formula & system & theory & remark & result \\
\hline
wurtzite Zn$_{0.67}$Mg$_{0.33}$O(0001) sandwiched between short-circuited N-terminated MoN(0001) electrodes & monodomain layer 8 cation planes thick, lower-fraction cation ordered into zigzag chains, abrupt junctions, MoN (NiAs prototype) strained to be commensurate with the layer & r2SCAN+rVV10 & not checked against measurements; an electrode reconstructed & out-of-plane strain at the film center relative to bulk with the same in-plane lattice parameters -0.3 % \\
shorted capacitor of tetragonal (P4mm) PbTiO$_3$ (001) on SrO-ended SrRuO$_3$(001) and under SrO-ended SrMoO$_3$(001) & 17 cation planes thick, ending in TiO2, cubic perovskite SrRuO3 and cubic perovskite SrMoO3 strained to fit the film, abrupt single-domain model, polarized away from the top interface & r2SCAN+rVV10 & not checked against measurements & out-of-plane strain at the film center relative to bulk with the same in-plane lattice parameters -2.3 %; bulk value of the average out-of-plane cation–anion polar shift 0.41 Å \\
wurtzite Zn$_{0.67}$Mg$_{0.33}$O(0001) capacitor with Re(0001) electrodes under short-circuit boundary conditions & 8 cation layers thick, ordered alloy with zigzag minority-cation chains, hcp Re strained to match the film, single domain & r2SCAN+rVV10 & not checked against measurements; an interface reacted & out-of-plane strain at the film center relative to bulk with the same in-plane lattice parameters 0.2 % \\
MFM capacitor of tetragonal (P4mm) PbZr$_{0.5}$Ti$_{0.5}$O$_3$ (001) with its TiC(001) top and bottom electrodes shorted & 16 cation planes thick, ending in (Zr,Ti)O2 below and PbO above, ordered alloy, rock-salt TiC strained to fit the film, abrupt single-domain model, polarized away from the top interface & r2SCAN+rVV10 & not checked against measurements; the electrode is strained by up to 7.7% & out-of-plane strain at the film center relative to bulk with the same in-plane lattice parameters -1.1 % \\
wurtzite ZnO(0001) film sandwiched between Ta-terminated TaC(111) electrodes under short-circuit conditions & B1-phase TaC strained in plane to the film's lattice parameters, 8 cation layers in the film, monodomain & r2SCAN+rVV10 & not checked against measurements; an interface reacted & out-of-plane strain at the film center relative to bulk with the same in-plane lattice parameters 0.3 % \\
wurtzite ZnO(0001) capacitor with short-circuited W(110) electrodes & d = 8 cation planes, bcc W strained onto the film lattice, single-domain state & r2SCAN+rVV10 & not checked against measurements; an interface reacted & out-of-plane strain at the film center relative to bulk with the same in-plane lattice parameters 0.1 % \\
short-circuited thin-film capacitor of (001)-oriented P4mm PbTiO$_3$ contacted by the RuO$_2$ planes of two SrRuO$_3$(001) electrodes & 17 cation planes, PbO termination, cubic perovskite SrRuO$_3$ electrodes adopting the film's in-plane lattice, abrupt single-domain model, Ca occupying all terminal cation sites at the top interface, polarization vector pointing into the top interface & r2SCAN+rVV10 & not checked against measurements & out-of-plane strain at the film center relative to bulk with the same in-plane lattice parameters -3.1 %; bulk value of the average out-of-plane cation–anion polar shift 0.41 Å \\